Within r2SCAN+rVV10, one Ne atom in densified amorphous SiO2 (at one cell's bottleneck, in a ring of 8 Si and 8 O atoms, centred 2 Å from the nearest atom of the undisturbed glass, closest contact Ne to O 2.31 Å) (remark: not checked against measurements; the glass is a bond-switching model) is found to have an overall permeation barrier along the optimal minimum-energy path (MEP) through the glass, referenced to the isolated gas species of 0.48 eV, an E$_{TS}$ − E$_{min}$ for diffusion (TS: highest point of the easiest path through the glass, min: lowest-energy site) of 0.66 eV and a zero-point energy (ZPE) correction to the energy barrier for permeation of 0.03 eV.
Within DD-PBE0 on HSE06 geometries, a technetium dopant on a gallium site in monoclinic InGaZnO4 in P2/m (Ga and Zn ordered in rows, charge +2, spin 1, about Cs symmetry, nucleus: Tc with 5 O at 1.78 to 2.10 Å, part of the defect and with the most spin) (remark: not checked against measurements) is found to have a quadrupole coupling eQVzz/h of ⁹⁹Tc of 60.4 MHz.